Simulation summary

[r²SCAN+rVV10] tetragonal Cs2PdBr4 in P4/mmm (remark: with a line 88% as strong at 122 cm⁻¹): position of the strongest Raman peak = 182 1/cm
[r²SCAN+rVV10] orthorhombic Ca2CuAlC2 in Ibam: static dielectric constant κ = 31.0